First-principles data

Within DD-r2SCAN, a Mg(Hf)-Y(Hf) pair in hafnium zirconate (HfZrO4) (space group Pc) (atomically ordered alloy, global-minimum geometry for each charge state q) (remark: not checked against measurements) is found to have a relaxation volume in charge state -1 with the Fermi level at the valence band maximum of 7.3 Å^3, a V_rel (q = -1, EF = CBM) of 5.2 Å^3, a dΔE_f/dε for (001) in-plane biaxial strain (positive in tension), q = -1, εF = 0 at the VBM of -49 meV/% and a formation energy change per unit tensile strain under [100] uniaxial stress, q = -1, EF at the valence band maximum of 74 meV/%.
Within DD-r2SCAN, a Ca(La)-F(O) pair in rhombohedral lanthanum aluminium oxide (ground-state configuration in each charge state) (remark: rough, as the host's stress is far from linear; depends on the cell's size; not checked against measurements) is found to have a relaxation volume in charge state +1 with the Fermi level at the valence band maximum of -1.1 Å^3 and a V_rel (q = +1, EF = CBM) of -2.5 Å^3.
Within HSE06, a Cd(Ga)-Mg(Ga) pair in gallium monophosphide (GaP) (ground-state configuration in each charge state) (remark: the pair may not be bound; not checked against measurements) is found to have a relaxation volume in charge state -2 with the Fermi level at the valence band maximum of 16.3 Å^3, a V_rel (q = -2, EF = CBM) of 22.8 Å^3, a minimum dE_f/dε over defect orientations for biaxial tensile strain in the (001) plane, q = -2, EF at the VBM of -109 meV/%, an upper bound over defect orientations of the formation energy change per unit tensile biaxial strain in the (001) plane, charge -2, Fermi level at VBM of -89 meV/%, a minimum ∂E_form/∂ε over orientations, uniaxial tension along [110] with lateral relaxation, charge state -2, Fermi level at Ev of -54 meV/% and an upper limit over orientations of the formation energy vs. tensile strain slope, uniaxial stress along [110], charge -2, Fermi energy at the valence band edge of -38 meV/%.
A C(Si)-Mg(Si) pair in 4H-carborundum (ground-state configuration in each charge state) was studied in DD-r2SCAN (remark: not checked against measurements), where its relaxation volume in charge state -1 with the Fermi level at the valence band maximum equals -2.2 Å^3, its V_rel (q = -1, EF = CBM) equals -2.7 Å^3, its dΔE_f/dε for (001) in-plane biaxial strain (positive in tension), q = -1, εF = 0 at the VBM equals 80 meV/%, its minimum ∂E_form/∂ε over orientations, uniaxial tension along [100] with lateral relaxation, charge state -1, Fermi level at Ev equals 11 meV/% and its upper limit over orientations of the formation energy vs. tensile strain slope, uniaxial stress along [100], charge -1, Fermi energy at the valence band edge equals 58 meV/%.
Be on Ga's site next to Cd on Ga's site in wurtzite GaN (space group P63mc) (in its lowest form at each charge) was studied in DD-r2SCAN (remark: not checked against measurements), where its relaxation volume in charge state -1 with the Fermi level at the valence band maximum equals 1.8 Å^3, its V_rel (q = -1, EF = CBM) equals -4.2 Å^3, its dΔE_f/dε for (001) in-plane biaxial strain (positive in tension), q = -1, εF = 0 at the VBM equals 8 meV/%, its minimum ∂E_form/∂ε over orientations, uniaxial tension along [100] with lateral relaxation, charge state -1, Fermi level at Ev equals -17 meV/% and its upper limit over orientations of the formation energy vs. tensile strain slope, uniaxial stress along [100], charge -1, Fermi energy at the valence band edge equals 14 meV/%.
Within r2SCAN, a N(O)-Sc(Hf) pair in ferroelectric orthorhombic hafnium(IV) oxide (ground-state configuration in each charge state) (remark: not checked against measurements) is found to have a relaxation volume in charge state +3 with the Fermi level at the valence band maximum of 7.1 Å^3 and a V_rel (q = +3, EF = CBM) of 12.4 Å^3.
A Ga(Si)-Na(i) pair in α-quartz silicon(IV) oxide (ground-state configuration in each charge state) was studied in HSE06 (remark: not checked against measurements), where its relaxation volume in charge state +1 with the Fermi level at the valence band maximum equals 21.1 Å^3 and its V_rel (q = +1, EF = CBM) equals 37.9 Å^3.
Al on Sn's site next to Al on Sn's site in rutile SnO2 (space group P42/mnm) (in its lowest form at each charge) was studied in HSE06 (remark: not checked against measurements), where its defect relaxation volume for q = 0 equals -13.1 Å^3.
Within HSE06, a B(Si)-C(N) pair in orthorhombic disilicon dinitride oxide (Si2N2O) (space group Cmc2_1) (ground-state configuration in each charge state) (remark: not checked against measurements) is found to have a relaxation volume in charge state -1 with the Fermi level at the valence band maximum of -1.7 Å^3 and a V_rel (q = -1, EF = CBM) of -11.0 Å^3.
Within HSE06, Al on Ge's site next to a vacancy of O in rutile GeO2 (space group P42/mnm) (in its lowest form at each charge) (remark: not checked against measurements) is found to have a relaxation volume in charge state -1 with the Fermi level at the valence band maximum of 1.9 Å^3, a V_rel (q = -1, EF = CBM) of -6.6 Å^3, a dΔE_f/dε for (001) in-plane biaxial strain (positive in tension), q = -1, εF = 0 at the VBM of -131 meV/% and a formation energy change per unit tensile strain under [100] uniaxial stress, q = -1, EF at the valence band maximum of -36 meV/%.
An As(Ge)-V(Ge) pair in germanium (Ge) (ground-state configuration in each charge state) was studied in HSE06, where its relaxation volume in charge state -2 with the Fermi level at the valence band maximum equals -16.9 Å^3, its V_rel (q = -2, EF = CBM) equals -33.2 Å^3, its minimum dE_f/dε over defect orientations for biaxial tensile strain in the (001) plane, q = -2, EF at the VBM equals 78 meV/%, its upper bound over defect orientations of the formation energy change per unit tensile biaxial strain in the (001) plane, charge -2, Fermi level at VBM equals 142 meV/%, its minimum ∂E_form/∂ε over orientations, uniaxial tension along [110] with lateral relaxation, charge state -2, Fermi level at Ev equals 17 meV/% and its upper limit over orientations of the formation energy vs. tensile strain slope, uniaxial stress along [110], charge -2, Fermi energy at the valence band edge equals 122 meV/%.
A Mg(Al)-Mg(Al) pair in alpha-aluminum(III) oxide (ground-state configuration in each charge state) was studied in HSE06 (remark: not checked against measurements), where its defect relaxation volume for q = 0 equals 10.3 Å^3.
Tc on Si's site in zinc-blende SiGe (space group F-43m) (an ordered alloy, in its lowest form at each charge) was studied in DD-r2SCAN (remark: not checked against measurements), where its relaxation volume in charge state +1 with the Fermi level at the valence band maximum equals 4.7 Å^3, its V_rel (q = +1, EF = CBM) equals 2.1 Å^3, its dΔE_f/dε for (001) in-plane biaxial strain (positive in tension), q = +1, εF = 0 at the VBM equals -33 meV/% and its formation energy change per unit tensile strain under [110] uniaxial stress, q = +1, EF at the valence band maximum equals -16 meV/%.
Within r2SCAN, a Ca(Al)-Mg(Al) pair in aluminium nitride (AlN) (ground-state configuration in each charge state) (remark: the spin is unsure; not checked against measurements) is found to have a defect relaxation volume for q = 0 of 16.7 Å^3, a biaxial strain coefficient of the formation energy, (001) plane, tensile strain positive, charge state q = 0 of -393 meV/%, a minimum ∂E_form/∂ε over orientations, uniaxial tension along [100] with lateral relaxation, charge state 0 of -143 meV/% and a dE_f/dε for uniaxial stress ∥ [100] (ε > 0 in tension, q = 0, max. over orientations) of -139 meV/%.
Within DD-r2SCAN, S on O's site next to interstitial O in β-Ga2O3 (space group C2/m) (in its lowest form at each charge) (remark: the pair may not be bound; not checked against measurements) is found to have a relaxation volume in charge state -2 with the Fermi level at the valence band maximum of 30.7 Å^3, a V_rel (q = -2, EF = CBM) of 16.3 Å^3, a dΔE_f/dε for (001) in-plane biaxial strain (positive in tension), q = -2, εF = 0 at the VBM of -503 meV/% and a formation energy change per unit tensile strain under [100] uniaxial stress, q = -2, EF at the valence band maximum of -102 meV/%.
Au on Si's site next to interstitial Fe in diamond cubic Si (space group Fd-3m) (in its lowest form at each charge) was studied in HSE06 (remark: the spin is unsure), where its relaxation volume in charge state -1 with the Fermi level at the valence band maximum equals 9.3 Å^3, its V_rel (q = -1, EF = CBM) equals 12.2 Å^3, its minimum dE_f/dε over defect orientations for biaxial tensile strain in the (001) plane, q = -1, EF at the VBM equals -79 meV/%, its upper bound over defect orientations of the formation energy change per unit tensile biaxial strain in the (001) plane, charge -1, Fermi level at VBM equals -58 meV/%, its minimum ∂E_form/∂ε over orientations, uniaxial tension along [110] with lateral relaxation, charge state -1, Fermi level at Ev equals -47 meV/% and its upper limit over orientations of the formation energy vs. tensile strain slope, uniaxial stress along [110], charge -1, Fermi energy at the valence band edge equals -7 meV/%.
Within r2SCAN, a V(Ca)-F(i) pair in fluorite calcium difluoride (ground-state configuration in each charge state) (remark: not checked against measurements) is found to have a defect relaxation volume for q = 0 of 10.2 Å^3.
Within HSE06, a Hf(La)-Sr(La) pair in A-lanthanum sesquioxide (ground-state configuration in each charge state) (remark: not checked against measurements) is found to have a relaxation volume in charge state -1 with the Fermi level at the valence band maximum of 4.0 Å^3 and a V_rel (q = -1, EF = CBM) of 3.1 Å^3.
Within PBEsol, interstitial Ag in HfSiO4 (space group I41/amd) (in the lowest form on its migration path) (remark: a rival form or path lies close; not checked against measurements) is found to have a defect relaxation volume for q = 0 of 13.0 Å^3.
Within HSE06, the point defect Pt(Ga) in gallium monoarsenide (GaAs) (ground-state configuration in each charge state) (remark: the spin is unsure) is found to have a defect relaxation volume for q = 0 of -0.3 Å^3, a biaxial strain coefficient of the formation energy, (001) plane, tensile strain positive, charge state q = 0 of 1 meV/% and a dE_f/dε (uniaxial stress ∥ [110], tensile ε > 0, q = 0) of 1 meV/%.
Within HSE06, a Sr(Zr)-Ta(Zr) pair in baddeleyite (zirconium(IV) oxide) (ground-state configuration in each charge state) (remark: not checked against measurements) is found to have a relaxation volume in charge state -2 with the Fermi level at the valence band maximum of 10.1 Å^3 and a V_rel (q = -2, EF = CBM) of 11.2 Å^3.
Within r2SCAN, the point defect Cu(Al) in aluminium arsenide (AlAs) (ground-state configuration in each charge state) (remark: not checked against measurements) is found to have a relaxation volume in charge state -2 with the Fermi level at the valence band maximum of -2.3 Å^3, a V_rel (q = -2, EF = CBM) of 4.0 Å^3, a dΔE_f/dε for (001) in-plane biaxial strain (positive in tension), q = -2, εF = 0 at the VBM of 11 meV/% and a formation energy change per unit tensile strain under [110] uniaxial stress, q = -2, EF at the valence band maximum of 6 meV/%.
Within DD-r2SCAN, a P(In)-P(In) pair in indium monophosphide (InP) (ground-state configuration in each charge state) is found to have a relaxation volume in charge state +2 with the Fermi level at the valence band maximum of -27.0 Å^3, a V_rel (q = +2, EF = CBM) of 1.1 Å^3, a minimum dE_f/dε over defect orientations for biaxial tensile strain in the (001) plane, q = +2, EF at the VBM of -10 meV/%, an upper bound over defect orientations of the formation energy change per unit tensile biaxial strain in the (001) plane, charge +2, Fermi level at VBM of 169 meV/%, a minimum ∂E_form/∂ε over orientations, uniaxial tension along [110] with lateral relaxation, charge state +2, Fermi level at Ev of -104 meV/% and an upper limit over orientations of the formation energy vs. tensile strain slope, uniaxial stress along [110], charge +2, Fermi energy at the valence band edge of 103 meV/%.
Fe on Ta's site in rock-salt TaC (space group Fm-3m) was studied in r2SCAN (remark: not checked against measurements), where its relaxation volume equals -1.6 Å^3, its local magnetic moment on the solute atom equals 3.3 μB, its change in total magnetic moment due to the defect equals 3.8 μB, its strain derivative of the formation energy under tensile biaxial strain in the (001) plane equals 56 meV/% and its dE_f/dε (uniaxial stress ∥ [100], tensile ε > 0) equals 24 meV/%.
Within HSE06, the point defect Br(i) in wurtzite beryllium monoxide (space group P6_3mc) (at the energy minimum of the migration path) (remark: a rival form or path lies close; not checked against measurements) is found to have a relaxation volume in charge state +1 with the Fermi level at the valence band maximum of 26.1 Å^3 and a V_rel (q = +1, EF = CBM) of 34.1 Å^3.
An Al(C)-Al(C) pair in cubic diamond (carbon) (ground-state configuration in each charge state) was studied in HSE06, where its defect relaxation volume for q = 0 equals 16.2 Å^3, its biaxial strain coefficient of the formation energy, (001) plane, tensile strain positive, charge state q = 0 equals -838 meV/%, its minimum ∂E_form/∂ε over orientations, uniaxial tension along [110] with lateral relaxation, charge state 0 equals -558 meV/% and its dE_f/dε for uniaxial stress ∥ [110] (ε > 0 in tension, q = 0, max. over orientations) equals -272 meV/%.
Within r2SCAN, Ar trapped at a vacancy of O in IrO2 (space group P42/mnm) (Ar next to 3 Ir and 6 O) (remark: rough, from a coarse k-mesh) is found to have a relaxation volume of 11.7 Å^3.
Within HSE06, the point defect Nb(Ga) in CuAu-type InGaAs2 (atomically ordered alloy, global-minimum geometry for each charge state q) (remark: not checked against measurements) is found to have a defect relaxation volume for q = 0 of 7.6 Å^3, a biaxial strain coefficient of the formation energy, (001) plane, tensile strain positive, charge state q = 0 of -46 meV/% and a change in defect formation energy per % tensile strain, uniaxial stress along tetragonal [100], in charge state 0 of -23 meV/%.